Computed values

| compound | symmetry | functional | absorption of a small sphere in water (400 to 700 nm) [μm²/μm³] | absorption of a small sphere in water (700 to 1350 nm) [μm²/μm³] |
|---|---|---|---|---|
| Cu2NiSc3 | Cmmm, #65 | DFT-r2SCAN | 25 | 8.7 |
| Sn2Au6Sr3Si | P-3m1, #164 | DFT-r2SCAN | 18 | 6.5 |
| Pd3Pt2In4 | C2/m | DFT-r2SCAN | 24 | 4.6 |
| SnNi2Y | Fm-3m, #225 | DFT-r2SCAN | 20 | 6.0 |